We ran r2SCAN meta-GGA on migration of the H interstitial in tantalum nitride (space group P-62m) (at the highest saddle for diffusion along [001], H next to 1 N) (remark: rough, from a coarse k-mesh) and found that its Ω_rel is 3.0 Å³. When a substitutional Zr dopant in face-centered cubic rhodium is calculated with r2SCAN meta-GGA (remark: the same calculation in PBEsol missed its lab check), the Ω_rel is 6.3 Å³, the rate of change of formation energy with (111) in-plane biaxial tensile strain is -162 meV/% and the dE_f/dε (uniaxial stress ∥ [100], tensile ε > 0) is -43 meV/%.